DFT results

cubic ordered SrZr₀.₅Ti₀.₅O₃ [Fm3̄m, #225] by LDA (remark: doubtful: the cell and its end members may not have kept one structure) => energy of mixing from SrTiO3 and SrZrO3 in the Pm-3m structure 0.941 meV/atom
cubic ordered SrZr₀.₇₅Ti₀.₂₅O₃ [Im3̄m, #229] by PBE (remark: doubtful: the cell and its end members may not have kept one structure) => energy of mixing from SrTiO3 and SrZrO3 in the Pm-3m structure 12.08 meV/atom